{"compound": "W", "space_group": "Im-3m", "system": "free-standing 0.67 nm thick (110) film, 3 atomic layers, with 7 H atoms/nm² adsorbed in an ordered layer on the top face", "method": "r2SCAN", "height of H above the film's highest atom [Å]": 1.04, "shortest distance from adsorbed H to W [Å]": 1.92}
{"compound": "cubic RuAl intermetallic", "space_group": "No. 221", "system": "self-supporting film (orientation (100), thickness 1.04 nm), 7 atomic layers thick, Al-terminated top and bottom, top side covered with 5.6 ordered H adatoms per nm²", "method": "r2SCAN", "height of H above the film's highest atom [Å]": 1.60, "shortest distance from adsorbed H to Al [Å]": 1.60}
{"compound": "Cu", "space_group": "Fm-3m", "system": "free-standing 0.72 nm thick (100) film, 4 atomic layers, with 7.8 H atoms/nm² adsorbed in an ordered layer on the top face", "method": "r2SCAN", "height of H above the film's highest atom [Å]": 0.60, "shortest distance from adsorbed H to Cu [Å]": 1.88}
{"compound": "cubic Al3Sc intermetallic", "space_group": "No. 221", "system": "self-supporting film (orientation (100), thickness 0.61 nm), 3 atomic layers thick, Al-terminated top and bottom, top side covered with 6 ordered H adatoms per nm²", "method": "r2SCAN", "height of H above the film's highest atom [Å]": 1.12, "shortest distance from adsorbed H to Al [Å]": 1.80}
{"compound": "tetragonal molybdenum silicide MoSi2", "space_group": "No. 139", "system": "self-supporting film (orientation (110), thickness 1.13 nm), slab of 5 atomic layers, ordered H adlayer (5.6 atoms/nm²) on the top surface", "method": "r2SCAN", "height of H above the film's highest atom [Å]": 1.68, "shortest distance from adsorbed H to Mo [Å]": 1.75}
{"compound": "NiAl", "space_group": "Pm-3m", "system": "free-standing 1.07 nm thick (111) film, 13 atomic layers, both faces Al-terminated, with 7.1 H atoms/nm² adsorbed in an ordered layer on the top face", "method": "r2SCAN", "height of H above the film's highest atom [Å]": 0.78, "shortest distance from adsorbed H to Ni [Å]": 1.56, "shortest distance from adsorbed H to Al [Å]": 1.85}